DFT results

compound, space group, case, theory, remark, result
C₁₄H₁₆N₂O₈Zn, "P1̄, #2", "(110) face, terminated by 2 H (out of 3 H), with H beneath, from the bulk band edges", r2SCAN+rVV10, -, E_vac − E_VBM 5.9 eV
CaIF, "P4/nmm, #129", -, r2SCAN+rVV10, -, electron affinity (EA) of a single layer 2.02 eV; layer height h from lowest to highest nucleus 5.81 Å; strain ε of the layer when freed from the bulk -0.2 %; interlayer d-spacing of the bulk 9.00 Å; minimum interatomic separation between neighbouring layers 4.28 Å
CaAu₂, "Imma, #74", "(011) face, CaAu-terminated, with Au beneath", DFT (r2SCAN), -, "Ca surface-atom displacement along the outward normal, referenced to the slab center -0.15 Å; Au surface-atom displacement along the outward normal, referenced to the slab center -0.15 Å"
cation-ordered rocksalt Li₃NbO₄, -, "oxygen vacancy, Wyckoff position 24g (0.12, 0.12, 0.64)", r2SCAN with HSE06 band edges, further charges may be stable, (2+/+) double donor level above the valence band 3.50 eV; (2+/+) double donor level below the conduction band 2.01 eV; (+/0) donor level above the valence band 4.46 eV; (+/0) donor level below the conduction band 1.05 eV
W(S₀.₇₄₃₅O₀.₂₅₆₅)₂, "R3m, #160", random alloy, hybrid DFT (HSE06), -, calculated band gap 1.7 eV
CaF2, Fm-3m, La on Ca's site next to La on Ca's site, hybrid DFT (HSE06), the host may rearrange around La_Ca–La_Ca(-2); the host may rearrange around La_Ca(-1), "E_bind (La_Ca′ + La_Ca′ -> (La_Ca-La_Ca)′′, > 0 is attractive) 0.63 eV"
ZnO, -, zinc vacancy paired with the zinc vacancy, hybrid DFT (HSE06), v_Zn–v_Zn(-4) may not be converged, magnetic moment (q = -4) 0 μ_B
Sn₀.₇₃₈Si₀.₂₆₂O₂, "P4₂/mnm, #136", random alloy, DFT (r2SCAN), -, volume 11 Å^3/atom
TiOCl, "Pmmn, #59", "Cl and O on each other's sites, charge: 0", r2SCAN+U+rVV10, -, antisite pair formation energy (nearby sites) 2.46 eV
Mg2NbRh3, P-3m1, "(0001) surface, ending in half a plane of Rh over Mg", DFT (r2SCAN), -, E_surf 1.8 J m-2
trigonal K₂GeF₆, -, hydrogen interstitial, r2SCAN with HSE06 band edges, -, (+/-) transition level above the valence band 6.27 eV; (+/-) transition level below the conduction band 2.47 eV
V3Te4, C2/m, "(100) surface, ending in half a plane of V over Te", DFT (r2SCAN), -, "V surface-atom displacement along the outward normal, referenced to the slab center -0.70 Å"
Sr₃Ta₂O₈, "C2/c, #15", "(110) face, SrO₂-terminated, with O beneath, from the bulk band edges", DFT (r2SCAN), -, electron affinity (EA) 0.4 eV
BeGeAs₂, "I4̄2d, #122", "arsenic vacancy, at the allowed chemical potentials that minimize its formation energy", r2SCAN with HSE06 band edges, -, "E_f(q = +1, EF = E_VBM) 2.08 eV; E_f(q = 0, EF = E_VBM) 2.20 eV; E_f(q = -1, EF = E_VBM) 2.78 eV"
LaTaO4, Pbca, -, DFT (r2SCAN), -, Ta–O nearest-neighbor distance 1.93 Å; La–O nearest-neighbor distance 2.44 Å
Rb2Li2SiO4, P-1, "F on O's site, site 2i at 0.23 0.21 0.9, in the growth that favours it most", r2SCAN with HSE06 band edges, -, defect formation energy E^f for a mid-gap Fermi level 0.21 eV
LaMgSi₂, "I4₁/amd, #141", "(116) face, Si-terminated, with Si and La beneath", DFT (r2SCAN), -, mean tensile surface stress (τ11 + τ22)/2 1.3 N/m
GdNiAl2, Cmcm, "(001) surface, ending in Al over GdNi", DFT (r2SCAN), -, "Al surface-atom displacement along the outward normal, referenced to the slab center -0.14 Å"
Sc₂Cu₂Zn₃, "C2/m, #12", "(001) face, terminated by a half-occupied layer of Zn, with Sc beneath", DFT (r2SCAN), -, E_vac − EF 3.9 eV
Mg2TiO4, P4122, "interstitial H, in the growth that favours it most", r2SCAN with HSE06 band edges, -, "E_f(q = +1, EF = E_VBM) -1.99 eV; E_f(q = 0, EF = E_VBM) 1.99 eV; E_f(q = -1, EF = E_VBM) 7.18 eV"
clinopyroxene MgGeO3, C2/c, "Fe on Mg's site, site 4e at 0 0.09 0.25", r2SCAN with HSE06 band edges, -, ZPL energy for hole capture by the 0 charge state 2.94 eV; reorganisation energy λ for hole capture by a centre of charge 0 0.77 eV; average phonon energy for hole capture in charge state 0 81 meV; lower-bound estimate of the Huang–Rhys parameter S for hole trapping in charge state 0 9.4; classical NMP hole-capture barrier (initial charge state 0) 1.54 eV; luminescence peak if a centre of charge 0 captures a hole radiatively 2.18 eV
BiAl₂Se₄, "P4/nnc, #126", arsenic on the selenium site, r2SCAN+rVV10 with HSE06 band edges, further charges may be stable, no. of unpaired e⁻ (charge +1) 0.00; no. of unpaired e⁻ (charge 0) 1; no. of unpaired e⁻ (charge -1) 0.00
Ti3TaAl2, P-3m1, "(0001) surface, ending in half a plane of Ti over Al", DFT (r2SCAN), -, "Ti surface-atom displacement along the outward normal, referenced to the slab center -0.19 Å"
Sr₇CaPt₂O₁₂, "R32, #155", "(101̄1) face, O-terminated, with 2 Sr beneath, from the bulk band edges", hybrid DFT (HSE06), -, E_vac − E_VBM 3.7 eV